Computed values

Crystal, Symmetry, Theory, Remark, ab-plane electron-phonon resistivity at 300 K [μΩ-cm], Phonon-limited resistivity along the c axis at 300 K [μΩ-cm], e-ph coupling constant, Average distance an electron travels between collisions at 300 K [nm]
Ti6AgAl, P-6m2, GGA-PBEsol, doubtful, 162.5, 192.0, 0.759, 0.962